Computed values

SevenNet-l3i5+D3(BJ) (machine-learned potential) gives the indium aluminum gallium oxide In₂AlGaO₆ (P-3m1) ((2+2) SL) an enthalpy of formation of -2.1 eV per atom.
AM05 predicts that the indium gallium antimonide InGaSb₂ (P3m1) ((2+2) SL) (remark: doubtful: it includes the strain energy of another functional's geometry) has an enthalpy of formation of -0.1 eV per atom.
PBE gives the Y-Ag-Mg-Sn compound Y₂Ag₂MgSn (P3m1) ((2+2) SL) an enthalpy of formation of -0.4 eV per atom.
optB88-vdW gives the Ba-Au-Bi compound BaAuBi (P6₃/mmc) an enthalpy of formation of -0.9 eV per atom.
r2SCAN predicts that WSiC2 (P63mc) (remark: doubtful: it includes the strain energy of another functional's geometry) has an enthalpy of formation of 0.2 eV per atom.
PET-OMAD-S (machine-learned potential) predicts that the Ba-Ag-Bi compound BaAgBi (P6₃/mmc) has an enthalpy of formation of -0.6 eV per atom.
PBE gives B1 aluminum arsenide an enthalpy of formation of -0.2 eV per atom. Measurements on AlAs (F-43m) find a formation enthalpy of -116.3 kJ/mol (298.15 K).
PBE gives the Cu-Ir compound CuIr (P4/mmm) ((3+3) SL) an enthalpy of formation of 0.0 eV per atom.